## LaRhIr2 in R-3m
r2SCAN results
avg. Bader vol. (La): 19.2 Å3
avg. Bader vol. (Rh): 16.2 Å3
avg. Bader vol. (Ir): 19.0 Å3

## orthorhombic Hf1 Rh6 Ti5 in Immm
r2SCAN results
avg. Bader vol. (Hf): 13.6 Å3
avg. Bader vol. (Ti): 9.7 Å3
avg. Bader vol. (Rh): 19.9 Å3

## BaAu2GeS4 in I222
r2SCAN+rVV10 results
avg. Bader vol. (Ba): 27.8 Å3
avg. Bader vol. (Au): 25.8 Å3
avg. Bader vol. (Ge): 12.7 Å3
avg. Bader vol. (S): 26.3 Å3

## PbThCl14 in P1
r2SCAN+rVV10 results
avg. Bader vol. (Pb): 18.9 Å3
avg. Bader vol. (Th): 19.7 Å3
avg. Bader vol. (Cl): 29.5 Å3

## monoclinic Bi1 Er1 S4 Tl2 in P2/m
r2SCAN+rVV10 results
avg. Bader vol. (Tl): 29.3 Å3
avg. Bader vol. (Er): 15.1 Å3
avg. Bader vol. (Bi): 21.6 Å3
avg. Bader vol. (S): 28.2 Å3

## orthorhombic Ni5 Si3 in Cmmm
r2SCAN results
avg. Bader vol. (Ni): 10.7 Å3
avg. Bader vol. (Si): 10.7 Å3

## monoclinic Au1 Ca1 O2 in C2/m
r2SCAN results
avg. Bader vol. (Ca): 12.0 Å3
avg. Bader vol. (Au): 19.1 Å3
avg. Bader vol. (O): 12.6 Å3

## monoclinic Ba2 Co1 O6 Ru1 in C2/m
r2SCAN+U results
avg. Bader vol. (Ba): 21.7 Å3
avg. Bader vol. (Co): 7.4 Å3
avg. Bader vol. (Ru): 9.6 Å3
avg. Bader vol. (O): 12.2 Å3

## orthorhombic Ag2 Al3 Ni1 Sc1 Zr2 in Amm2
r2SCAN results
avg. Bader vol. (Sc): 11.5 Å3
avg. Bader vol. (Zr): 15.7 Å3
avg. Bader vol. (Ni): 25.0 Å3
avg. Bader vol. (Ag): 27.4 Å3
avg. Bader vol. (Al): 12.4 Å3

## trigonal N1 O1 P1 Th2 in P3m1
r2SCAN results
avg. Bader vol. (Th): 19.7 Å3
avg. Bader vol. (P): 28.1 Å3
avg. Bader vol. (O): 13.2 Å3
avg. Bader vol. (N): 16.1 Å3

## tetragonal Cl5 Pu2 Rb1 in I4/mcm
r2SCAN+U results
avg. Bader vol. (Rb): 28.0 Å3
avg. Bader vol. (Pu): 22.5 Å3
avg. Bader vol. (Cl): 30.6 Å3

## rhombohedral Ag1 Br1 Ca1 Se1 in R-3m
r2SCAN+rVV10 results
avg. Bader vol. (Ag): 20.4 Å3
avg. Bader vol. (Ca): 13.8 Å3
avg. Bader vol. (Se): 29.5 Å3
avg. Bader vol. (Br): 40.9 Å3

## monoclinic Ag2 Cu1 Zn4 in C2/m
r2SCAN results
avg. Bader vol. (Cu): 13.5 Å3
avg. Bader vol. (Ag): 18.2 Å3
avg. Bader vol. (Zn): 13.8 Å3

## orthorhombic Ba2 Pt3 Sn5 in Ibam
r2SCAN results
avg. Bader vol. (Ba): 26.2 Å3
avg. Bader vol. (Pt): 27.4 Å3
avg. Bader vol. (Sn): 24.0 Å3

## monoclinic Ge2 S5 Tl2 in C2/c
r2SCAN+rVV10 results
avg. Bader vol. (Tl): 30.3 Å3
avg. Bader vol. (Ge): 12.6 Å3
avg. Bader vol. (S): 29.7 Å3

## tetragonal Pt2 Rh1 Ta1 in I4/mmm
r2SCAN results
avg. Bader vol. (Ta): 11.9 Å3
avg. Bader vol. (Rh): 14.8 Å3
avg. Bader vol. (Pt): 17.0 Å3

## orthorhombic silica in Pna21
r2SCAN results
avg. Bader vol. (Si): 2.7 Å3
avg. Bader vol. (O): 19.1 Å3

## rhombohedral Br8 Sn1 Tl6 in R-3
r2SCAN+rVV10 results
avg. Bader vol. (Tl): 31.5 Å3
avg. Bader vol. (Sn): 22.3 Å3
avg. Bader vol. (Br): 36.9 Å3

## orthorhombic C2H6O2S in Cmcm
r2SCAN+rVV10 results
avg. Bader vol. (C): 10.8 Å3
avg. Bader vol. (H): 5.5 Å3
avg. Bader vol. (O): 18.0 Å3
avg. Bader vol. (S): 6.9 Å3

## monoclinic Ba4 I3 Sb1 in P2/c
r2SCAN+rVV10 results
avg. Bader vol. (Ba): 31.5 Å3
avg. Bader vol. (Sb): 58.3 Å3
avg. Bader vol. (I): 52.5 Å3

## monoclinic Na3 Nd1 S6 Sm2 in C2/m
r2SCAN results
avg. Bader vol. (Na): 9.5 Å3
avg. Bader vol. (Nd): 18.9 Å3
avg. Bader vol. (Sm): 17.7 Å3
avg. Bader vol. (S): 34.1 Å3

## orthorhombic Ag2 Cd1 S4 Sn1 in Pmn21
r2SCAN+rVV10 results
avg. Bader vol. (Ag): 22.4 Å3
avg. Bader vol. (Cd): 20.3 Å3
avg. Bader vol. (Sn): 18.6 Å3
avg. Bader vol. (S): 27.5 Å3

## orthorhombic Cu1 Pt2 in Pnma
r2SCAN results
avg. Bader vol. (Pt): 16.0 Å3
avg. Bader vol. (Cu): 10.7 Å3

## triclinic C16H16HgN2O8S2 in P-1
r2SCAN+rVV10 results
avg. Bader vol. (N): 5.9 Å3
avg. Bader vol. (H): 5.7 Å3
avg. Bader vol. (Hg): 19.9 Å3
avg. Bader vol. (C): 10.2 Å3
avg. Bader vol. (O): 16.1 Å3
avg. Bader vol. (S): 19.1 Å3

## trigonal Br6 In1 Na3 in P-31c
r2SCAN+rVV10 results
avg. Bader vol. (Na): 9.7 Å3
avg. Bader vol. (In): 15.1 Å3
avg. Bader vol. (Br): 40.9 Å3

## monoclinic Cl1 I2 Ir1 in C2/m
r2SCAN+rVV10 results
avg. Bader vol. (Ir): 17.3 Å3
avg. Bader vol. (I): 37.2 Å3
avg. Bader vol. (Cl): 27.3 Å3

## cubic Cu1 Ir1 Ti1 Zn1 in F-43m
r2SCAN results
avg. Bader vol. (Ti): 9.2 Å3
avg. Bader vol. (Ir): 21.6 Å3
avg. Bader vol. (Cu): 12.9 Å3
avg. Bader vol. (Zn): 11.4 Å3

## monoclinic Cr2 Pa1 Se6 in C2/m
r2SCAN+rVV10 results
avg. Bader vol. (Cr): 10.9 Å3
avg. Bader vol. (Pa): 19.5 Å3
avg. Bader vol. (Se): 29.4 Å3

## trigonal Hf1 Mn4 Nb1 in P-3m1
r2SCAN results
avg. Bader vol. (Hf): 15.2 Å3
avg. Bader vol. (Nb): 17.0 Å3
avg. Bader vol. (Mn): 14.8 Å3

## orthorhombic B6 Re1 Sc2 in Pbam
r2SCAN results
avg. Bader vol. (Sc): 9.3 Å3
avg. Bader vol. (Re): 15.0 Å3
avg. Bader vol. (B): 8.9 Å3

## SrZn3Al4 in P4/mmm
r2SCAN results
avg. Bader vol. (Sr): 18.8 Å3
avg. Bader vol. (Zn): 24.9 Å3
avg. Bader vol. (Al): 15.1 Å3

## monoclinic Hf1 Te4 V1 in P2/m
r2SCAN+rVV10 results
avg. Bader vol. (Hf): 14.6 Å3
avg. Bader vol. (V): 11.9 Å3
avg. Bader vol. (Te): 35.6 Å3